Calculated properties

AgInSeTe [Cc] was studied in DFT-HSE06, where its atomic volume equals 31.1 Å3/atom.

Sc₂Zn₃Ge [R-3m, rhombohedral] was studied in OFR2, where its atomic volume equals 16.4 Å3/atom.

Within AM05, NbMoN₂ [Pmc2₁, orthorhombic] is found to have an atomic volume of 10.3 Å3/atom.

Cu₂SnTe₃ [Imm2, orthorhombic] (+1.6% biaxial strain in the (001) plane) was studied in DFT (LDA), where its atomic volume equals 27.9 Å3/atom.

Within DFT-PBEsol, KC2S2 [I4/mmm] is found to have an atomic volume of 24.1 Å3/atom.

Mg₃Ga₂O₆ [R3m, rhombohedral] was studied in MACE-MPA-0 (machine-learned potential), where its atomic volume equals 11.5 Å3/atom.

Ti₂WAl₅ [Pmm2, orthorhombic] was studied in DFT-PBEsol, where its atomic volume equals 15.4 Å3/atom.

Nb₅Mo₃ [Pmm2, orthorhombic] was studied in r²SCAN+SOC, where its atomic volume equals 17.0 Å3/atom.